Q: What does PET-OMat-S (machine-learned potential) give for Mo3Pt5 in Pmm2?
A: The lowest q = 0 optical phonon frequency ν_opt (minus sign if imaginary) is 78.84 1/cm.

Task: estimate the HSE03 result for NbAs in I4_1md (+1.5% [100]/[001] shear strain).
Answer: energy difference ΔE with respect to the unstrained lattice 0.902 meV per atom and shear stress component 1.237 GPa